Compound  Symmetry  Theory  Result
monoclinic cadmium hydroxide  -  HSE  theoretical min. direct gap 3.55 eV
Li12SrHg  Fm-3c  r²SCAN  crystallographic density Dx 1.92 g/cm3; energy relative to competing phases 8 meV atom⁻¹; cohesive energy per atom 1.59 eV atom⁻¹; N(EF) 0.46 per eV per atom
BiH3F6  R3  HSE  optical dielectric constant 2.11; wavenumber of the lowest optical phonon at the Γ point 86 cm⁻¹; highest optical phonon frequency for q → 0 including the nonanalytic term 2953 cm⁻¹
KMnSb  Cmcm, No. 63  r2SCAN+rVV10  magnetic moment per atom 0.0 Bohr magnetons per atom